{"formula": "ordered MgSe0.8S0.2", "sg": "Immm, #71", "xc": "r2SCAN+U, scaled to measurement", "E_em(Mn²⁺) from r²SCAN+U [eV]": 1.93}